tetragonal MgSc₂Zn (P4mm, tetragonal) was studied in PBEsol, where its energy of formation equals -0.13 eV per atom. Within TM, hexagonal Hf₂GaB₆ (P6/mmm, hexagonal) is found to have an energy of formation of -0.54 eV per atom. Within MACE-MPA-0 (machine-learned potential), cubic ScMnCuPt (F-43m, cubic) is found to have an energy of formation of -0.48 eV per atom. Within HSE06, orthorhombic Hf₂ZrTaN₄ (Pmm2, orthorhombic) (remark: doubtful: it includes the strain energy of another functional's geometry) is found to have an energy of formation of -1.60 eV per atom.